First-principles data

| crystal | symmetry | theory | result | observed |
|---|---|---|---|---|
| monoclinic Mn₂TlKCl₆ | C2/c | HSE | calculated minimum vertical gap between the valence and conduction bands 5.41 eV; calculated band gap including spin-orbit coupling 5.13 eV | - |
| monoclinic Ga₂BiBO₆ | C2/c | r²SCAN | calculated minimum vertical gap between the valence and conduction bands 3.60 eV; calculated band gap including spin-orbit coupling 3.17 eV | - |
| hexagonal ordered NaSe₀.₅S₀.₅ | P6̄m2 | HSE | calculated minimum vertical gap between the valence and conduction bands 1.77 eV; calculated band gap including spin-orbit coupling 1.65 eV; calculated lowest direct bandgap including spin-orbit interaction 1.65 eV | - |
| triclinic Ag₄NaF₇ | P1 | HSE | calculated minimum vertical gap between the valence and conduction bands 1.82 eV | - |
| monoclinic Pu₂AcRb₃S₆ | C2/m | HSE | calculated minimum vertical gap between the valence and conduction bands 2.56 eV | - |
| AgGa(SeO3)2 | Pnma | HSE | calculated minimum vertical gap between the valence and conduction bands 4.87 eV; calculated band gap including spin-orbit coupling 4.77 eV; calculated lowest direct bandgap including spin-orbit interaction 4.77 eV | - |
| orthorhombic FeTlF₃ | Cmmm | r²SCAN+U | calculated minimum vertical gap between the valence and conduction bands 2.54 eV; calculated band gap including spin-orbit coupling 2.34 eV | - |
| rhombohedral Ag₃Y₃TeS₈ | R3̄m | HSE | calculated minimum vertical gap between the valence and conduction bands 2.23 eV; calculated band gap including spin-orbit coupling 2.16 eV; calculated lowest direct bandgap including spin-orbit interaction 2.16 eV | - |
| tetragonal VAgLi₂S₄ | P4̄2m | HSE | calculated minimum vertical gap between the valence and conduction bands 2.52 eV; calculated band gap including spin-orbit coupling 2.35 eV | - |
| orthorhombic KMn₄P₃O₁₂ | Pnma | HSE | calculated minimum vertical gap between the valence and conduction bands 4.57 eV | - |
| orthorhombic AgSrAsO₄ | Cmcm | HSE | calculated minimum vertical gap between the valence and conduction bands 4.11 eV; calculated band gap including spin-orbit coupling 3.09 eV | - |
| monoclinic SrAg₂Rb₂Cl₆ | C2/m | HSE | calculated minimum vertical gap between the valence and conduction bands 4.46 eV; calculated band gap including spin-orbit coupling 4.35 eV | - |
| triclinic CrTiO₈S | P1 | HSE | calculated minimum vertical gap between the valence and conduction bands 3.09 eV; calculated band gap including spin-orbit coupling 3.08 eV | - |
| BiCoS | P213 | HSE | calculated minimum vertical gap between the valence and conduction bands 1.09 eV; calculated band gap including spin-orbit coupling 0.75 eV; calculated lowest direct bandgap including spin-orbit interaction 0.98 eV | - |
| monoclinic PaLiNa₂Se₄ | P2/m | HSE | calculated minimum vertical gap between the valence and conduction bands 2.25 eV; calculated band gap including spin-orbit coupling 2.07 eV; calculated lowest direct bandgap including spin-orbit interaction 2.09 eV | - |
| P2O5 | Fdd2 | HSE | calculated minimum vertical gap between the valence and conduction bands 7.63 eV; calculated band gap including spin-orbit coupling 7.63 eV | P2O5 (amorphous): optical gap = 8.6 eV (UV absorption edge) |